Calculated properties

stepped Rh(211) with one top-plane Rh atom replaced by Ni
functional: RPBE on rescaled rev-vdW-DF2 geometries
remark: the same calculation in rev-vdW-DF2 missed its lab check on pure metals
energy change on replacing one Rh with Ni (solid Rh and ferromagnetic solid Ni reservoirs): -0.09 eV
energy change on moving the impurity to this site from an equivalent site 4.5 Å below the surface: -0.28 eV

substitutional Ag at the Si site 2.5 Å below the Ni/Si-terminated NiSi(111) surface, shortest axis b, longest axis c
functional: rev-vdW-DF2
remark: this method missed its lab check on pure metals
substitution energy of Ag for Si relative to bulk Ag and bulk Si: 1.88 eV
energy change on moving the impurity to this site from an equivalent site 4.9 Å below the surface: 0.01 eV